Relaxed structures from a DFT study of MoO(C6H6) adsorbed on Mo(110) precovered with 10.7 O per nm²

They can include metastable forms and reference structures, such as a clean host or a free molecule. Learned potentials proposed many of the starting structures, and made any amorphous part.

A slab (C6H6Mo65O13), relaxed in rev-vdW-DF2 with the first 32 atoms held:
90
Lattice="10.9074 0 0 -3.6358 10.2836 0 0 0 25" pbc="T T F"
Mo 0 0 6
Mo 2.727 0 6
Mo 5.454 0 6
Mo 8.181 0 6
Mo -0.909 2.571 6
Mo 1.818 2.571 6
Mo 4.545 2.571 6
Mo 7.272 2.571 6
Mo -1.818 5.142 6
Mo 0.909 5.142 6
Mo 3.636 5.142 6
Mo 6.363 5.142 6
Mo -2.727 7.713 6
Mo 0 7.713 6
Mo 2.727 7.713 6
Mo 5.454 7.713 6
Mo 0.909 1.285 8.226
Mo 3.636 1.285 8.226
Mo 6.363 1.285 8.226
Mo 9.089 1.285 8.226
Mo 0 3.856 8.226
Mo 2.727 3.856 8.226
Mo 5.454 3.856 8.226
Mo 8.181 3.856 8.226
Mo -0.909 6.427 8.226
Mo 1.818 6.427 8.226
Mo 4.545 6.427 8.226
Mo 7.272 6.427 8.226
Mo -1.818 8.998 8.226
Mo 0.909 8.998 8.226
Mo 3.636 8.998 8.226
Mo 6.363 8.998 8.226
Mo -3.556 10.167 10.32
Mo 8.11 0.018 10.436
Mo 3.552 5.133 10.444
Mo 0.049 7.746 10.414
Mo 2.714 0.027 10.476
Mo 5.439 0.047 10.475
Mo 1.74 2.575 10.466
Mo 4.466 2.586 10.468
Mo 7.185 2.61 10.476
Mo 9.897 2.571 10.535
Mo 0.863 5.138 10.491
Mo 9.082 5.146 10.481
Mo 6.313 5.168 10.455
Mo -2.672 7.698 10.458
Mo 2.757 7.714 10.519
Mo 5.458 7.704 10.49
O 10.329 0.826 11.934
Mo 5.019 3.891 12.625
Mo 7.848 3.966 12.742
Mo -0.605 6.634 12.69
Mo 7.503 6.64 12.737
Mo -1.821 9.101 12.714
Mo 6.306 9.141 12.653
Mo 0.902 9.185 12.679
Mo 3.614 9.208 12.725
Mo 3.382 1.388 12.798
Mo 6.135 1.44 12.792
Mo 8.683 1.532 12.8
Mo 2.314 3.892 12.78
Mo -0.262 3.958 12.84
Mo 2.189 6.555 12.81
Mo 4.9 6.603 12.841
Mo 0.869 1.494 13.119
O 3.614 5.248 13.611
O 6.301 5.131 13.689
O 0.83 7.498 13.857
O 6.204 7.655 13.93
O -3.186 9.916 13.899
O -0.432 9.982 13.944
O 5.037 10.13 13.91
O 4.753 2.333 13.951
O 3.528 7.638 13.954
O 2.269 10.073 13.95
O 7.445 2.417 14.072
O -1.999 7.438 14.078
Mo -1.732 5.503 14.502
C 1.245 4.47 15.004
C -0.29 2.516 15.077
C 2.361 3.598 15.112
C -0.136 3.972 15.077
C 2.158 2.179 15.178
H 1.397 5.528 15.231
C 0.841 1.681 15.336
H 9.633 2.121 15.344
H 3.327 4 15.408
H 2.987 1.549 15.503
H 0.683 0.68 15.73
H -0.781 4.428 15.915
